DFT results

SrYMgIn (F-43m) by r2SCAN meta-GGA => mean atoms-in-molecules (AIM) basin volume for Sr 20.9 Å³, mean atoms-in-molecules (AIM) basin volume for Y 23.3 Å³, mean atoms-in-molecules (AIM) basin volume for Mg 28.8 Å³, mean atoms-in-molecules (AIM) basin volume for In 47.2 Å³
Cl5 Cs1 Rb2 Sr1 (Immm) by r²SCAN+rVV10 => average volume per atom 36.9 Å^3/atom
Fe4 Ga1 O12 Y3 (I-42d) by r²SCAN+U => ab-plane hole mass 4.2 m0, effective hole mass along the crystallographic c axis 3.9 m0
As1 Cl6 K1 Mn1 (P312) by r²SCAN+U+rVV10 => mean atoms-in-molecules (AIM) basin volume for K 21.5 Å³, mean atoms-in-molecules (AIM) basin volume for Mn 11.3 Å³, mean atoms-in-molecules (AIM) basin volume for As 14.0 Å³, mean atoms-in-molecules (AIM) basin volume for Cl 32.5 Å³
Al1 Ru1 Sc2 (P4/mmm) by r2SCAN meta-GGA => 400–700 nm absorption cross section per volume of a sphere in water in the small-particle limit 12 μm²/μm³, 700–1350 nm absorption cross section per volume of a sphere in water in the small-particle limit 5.9 μm²/μm³
Ca3 Ga3 Mg1 (Cmcm) by r2SCAN meta-GGA => maximum ρλ over the transport axes 32.6 ×10⁻¹⁶ Ω m²
Fe3Co (Pmma) by r2SCAN meta-GGA => unscreened Drude plasma frequency ħω_p 6.20 eV, smallest eigenvalue of the unscreened plasma frequency tensor 6.05 eV, energy of the lowest plasmon mode 7.05 eV, plasmonic FOM (−Re ε/Im ε) at 633 nm 0.10, solar-weighted absorptance of an optically thick sample 38 %, VLT (10 nm film) 24 %
RhP (Pnma) by r2SCAN meta-GGA => reflectivity (450 nm) 49 %, reflectivity (550 nm) 45 %, reflectivity (633 nm) 42 %, reflectivity (650 nm) 41 %
Na3POS3 (Cmc21) by r²SCAN shifted to the HSE06 gap => optical absorption edge at 1 μm⁻¹ (direct transitions only) 4.33 eV, calculated absorption onset energy minus bandgap 0.25 eV, optical absorption edge at 10 μm⁻¹ (direct transitions only) 4.74 eV, direct optical absorption coefficient α at λ = 589 nm 0.00 per μm, ideal solar cell efficiency η (thickness L = 0.5 μm, direct absorption) 0.0 %
Al2 Ba1 Se4 (I4/m) by r²SCAN+rVV10 => formation enthalpy -1.46 eV/atom
α-MgPd3 (I4/mmm) by r2SCAN meta-GGA => 400–700 nm absorption cross section per volume of a sphere in water in the small-particle limit 17 μm²/μm³, 700–1350 nm absorption cross section per volume of a sphere in water in the small-particle limit 4.4 μm²/μm³
Ag2 Ga12 Mg5 (C2/m) by r2SCAN meta-GGA => minimum Ga–Ga interatomic distance 2.53 angstrom, shortest Ag–Ga bond length 2.65 angstrom, shortest Mg–Ga bond length 2.80 angstrom